crystal & space group & case & theory & remark & result \\
\hline
Nb7Pt & I4/mmm & on the lattice of V7Pt & DFT-LDA & - & density of states within about 0.2 eV of the Fermi energy 0.664 states/eV per atom \\
In$_{2}$PtAg & P4/mmm & - & DFT (PBEsol) & - & density of states within about 0.2 eV of the Fermi energy 0.284 states/eV per atom; free-carrier plasma energy averaged over all directions 6.697 eV; ħω_p,ab 6.581 eV; c-axis unscreened plasma energy 6.924 eV; directionally averaged resistivity–mean free path product 12.47 10⁻¹⁶ Ω m²; basal-plane resistivity scaling figure of merit (ρ$_{0λ}$) 13.04 10⁻¹⁶ Ω m² \\
Ca$_{2}$AuZn$_{3}$ & Cm & - & DFT (PBEsol) & - & density of states within about 0.2 eV of the Fermi energy 0.579 states/eV per atom; arithmetic mean of the Voigt and Reuss shear moduli 21.80 GPa; isotropic Young's modulus in the Voigt–Reuss–Hill (VRH) scheme 58.23 GPa; free-carrier plasma energy averaged over all directions 4.389 eV; directionally averaged resistivity–mean free path product 14.00 10⁻¹⁶ Ω m²; Poisson's ratio (Hill) 0.335 \\
Sc3AlO & Pmmm & on the lattice of Sc3InO & rev-vdW-DF2 & - & density of states within about 0.2 eV of the Fermi energy 0.596 states/eV per atom \\
FeCo$_{3}$Pd$_{2}$ & P2/m & in the unit cell of FeCo$_{3}$Ni$_{2}$ & r2SCAN meta-GGA & - & density of states within about 0.2 eV of the Fermi energy 0.655 states/eV per atom; spin polarization around the Fermi energy -64.45 %; maximum atom-resolved spin moment 2.910 μB \\
FeIrRhGe & F$\bar{4}$3m & - & DFT-LDA & - & density of states within about 0.2 eV of the Fermi energy 1.403 states/eV per atom; ⟨v$_{F}$⟩ 1.784 10⁵ m/s; spin polarization around the Fermi energy -70.89 %; maximum atom-resolved spin moment 2.901 μB \\
TaW$_{3}$Nb$_{2}$ & Cmm2 & in the unit cell of TaW$_{3}$Mo$_{2}$ & r²SCAN+SOC & - & density of states within about 0.2 eV of the Fermi energy 0.648 states/eV per atom \\
HfAgGe & P$\bar{6}$m2 & - & HSE06 hybrid DFT & - & density of states within about 0.2 eV of the Fermi energy 0.349 states/eV per atom \\
Sc$_{3}$SbTe$_{2}$ & Immm & - & HISS+SOC & - & density of states within about 0.2 eV of the Fermi energy 0.461 states/eV per atom \\
AgCu2Pt & P-6m2 & - & optB88-vdW & - & density of states within about 0.2 eV of the Fermi energy 0.343 states/eV per atom; ⟨v$_{F}$⟩ 9.008 10⁵ m/s \\
NbRu$_{2}$ & Fd$\bar{3}$m & - & SCAN & - & density of states within about 0.2 eV of the Fermi energy 1.121 states/eV per atom \\
PtCuAl2 & I4/mmm & - & DFT (PBEsol) & - & density of states within about 0.2 eV of the Fermi energy 0.216 states/eV per atom; ⟨v$_{F}$⟩ 11.29 10⁵ m/s; arithmetic mean of the Voigt and Reuss shear moduli 35.70 GPa; isotropic Young's modulus in the Voigt–Reuss–Hill (VRH) scheme 100.1 GPa; elastic stiffness constant C$_{11}$ 268.7 GPa; elastic stiffness constant C$_{12}$ 76.04 GPa \\
TiCu$_{3}$Al$_{4}$ & P4/mmm & in the unit cell of TiCu$_{3}$Zn$_{4}$ & DFT (PBEsol) & - & density of states within about 0.2 eV of the Fermi energy 0.571 states/eV per atom \\
Sr$_{2}$AlGeP & P2$_{1}$/m & in the unit cell of Ca$_{2}$AlGeP & PBEsol+D3(BJ) & - & density of states within about 0.2 eV of the Fermi energy 0.047 states/eV per atom \\
Sc$_{4}$O$_{2}$SbTe & P$\bar{6}$m2 & - & DFT (PBEsol) & - & density of states within about 0.2 eV of the Fermi energy 0.437 states/eV per atom; arithmetic mean of the Voigt and Reuss shear moduli 50.35 GPa; isotropic Young's modulus in the Voigt–Reuss–Hill (VRH) scheme 131.4 GPa; elastic stiffness constant C$_{11}$ 149.9 GPa; elastic stiffness constant C$_{12}$ 91.12 GPa; elastic stiffness constant C$_{13}$ 83.34 GPa \\
Ti5Te & Cmmm & at 4 GPa & SG4 & - & density of states within about 0.2 eV of the Fermi energy 1.311 states/eV per atom \\
VMoO2 & R-3m & - & DFT (PBEsol) & - & density of states within about 0.2 eV of the Fermi energy 0.637 states/eV per atom; ⟨v$_{F}$⟩ 3.500 10⁵ m/s \\
TiMo7 & P4/mmm & -3% biaxial strain in the (001) plane & r2SCAN meta-GGA & - & density of states within about 0.2 eV of the Fermi energy 0.490 states/eV per atom; E$_{strained}$ − E$_{unstrained}$ 46.98 meV/atom; mean in-plane normal stress in the tension-positive convention -16.80 GPa \\
Co$_{3}$Al & Fm$\bar{3}$m & - & revTPSS & - & density of states within about 0.2 eV of the Fermi energy 0.957 states/eV per atom; ⟨v$_{F}$⟩ 2.728 10⁵ m/s; spin polarization around the Fermi energy -59.97 %; maximum atom-resolved spin moment 1.748 μB \\
FeCoNi$_{2}$ & P4/mmm & -2% biaxial strain parallel to (001) & r²SCAN+SOC & - & density of states within about 0.2 eV of the Fermi energy 0.528 states/eV per atom; maximum atom-resolved spin moment 2.972 μB; magnitude of the largest atomic orbital magnetic moment 0.065 μB \\
Mg6PtIn2 & P-62m & - & DFT (PBEsol) & doubtful & density of states within about 0.2 eV of the Fermi energy 0.328 states/eV per atom \\
LaYC$_{4}$ & Cmmm & - & PBEsol+SOC & - & density of states within about 0.2 eV of the Fermi energy 0.296 states/eV per atom \\
CdGa3 & P4/mmm & on the lattice of MgGa3 & rSCAN & - & density of states within about 0.2 eV of the Fermi energy 0.311 states/eV per atom; ⟨v$_{F}$⟩ 14.88 10⁵ m/s \\
NiAuSn4 & P4/mmm & - & OFR2 & - & density of states within about 0.2 eV of the Fermi energy 0.397 states/eV per atom \\
Pt$_{2}$B & P6$_{3}$/mmc & shear strain of +3.38% between the [0001] and [11$\bar{2}$0] directions & rev-vdW-DF2 & - & density of states within about 0.2 eV of the Fermi energy 0.593 states/eV per atom; E$_{strained}$ − E$_{unstrained}$ 0.168 meV/atom; shearing stress 0.261 GPa \\
Zr3NiO & Cmcm & +1.5% biaxial strain in the (010) plane & HLE17 & - & density of states within about 0.2 eV of the Fermi energy 0.747 states/eV per atom \\
KIrS2 & R-3m & - & TPSS & - & density of states within about 0.2 eV of the Fermi energy 0.210 states/eV per atom; ⟨v$_{F}$⟩ 2.094 10⁵ m/s \\
TiAl$_{2}$ & Cmmm & - & MS-B86bl & - & density of states within about 0.2 eV of the Fermi energy 0.425 states/eV per atom \\
NbZn$_{2}$Ag & P4/mmm & - & r2SCAN meta-GGA & - & density of states within about 0.2 eV of the Fermi energy 0.366 states/eV per atom; ⟨v$_{F}$⟩ 6.327 10⁵ m/s; free-carrier plasma energy averaged over all directions 5.486 eV; ħω_p,ab 5.946 eV; c-axis unscreened plasma energy 4.424 eV; directionally averaged resistivity–mean free path product 12.76 10⁻¹⁶ Ω m² \\
CaY$_{2}$InS & P4/mmm & - & MS0 & - & density of states within about 0.2 eV of the Fermi energy 0.446 states/eV per atom \\
La$_{3}$Sn & Pm$\bar{3}$m & - & DFT-LDA & - & density of states within about 0.2 eV of the Fermi energy 1.151 states/eV per atom \\
LaTi2PdIr & I4mm & - & r2SCAN meta-GGA & - & density of states within about 0.2 eV of the Fermi energy 0.765 states/eV per atom \\